* 4H-SiC, Mn dopant on a Si site, 4H, Si(k) site, charge state -1, 4 unpaired electrons, free-carrier scattering neglected, defect concentration 1 × 10²⁰ cm⁻³, directionally averaged: PBEsol (partly with r2SCAN force constants) + T-matrix and Boltzmann transport (remark: the same calculation in r2SCAN missed its lab check on dopants that give free carriers; the defect's scattering is probably a little low; leaves out scattering by the defect's spin or reorientation; rough, as its electronic state depends on the k-points; rough, as an atom is too loosely held to be harmonic; sensitive to a small gap between the defect's levels) κ<sub>lat</sub> at 300 K with the defect modeled as a pure force-constant perturbation 95.5 W/(m·K)
* ZnInGaO<sub>4</sub> (R3m), Gd dopant on a Zn site, ordered model, q = +1, n<sub>def</sub> = 1×10²⁰ cm⁻³, without phonon-carrier scattering: r2SCAN + T-matrix and Boltzmann transport (remark: this method missed its lab check on dopants that give free carriers; the defect's scattering is probably a little low; the real, disordered material conducts heat much less well) lattice thermal conductivity perpendicular to the c axis at 300 K 18.1 W/(m·K), lattice thermal conductivity along the c axis at 300 K 12.0 W/(m·K)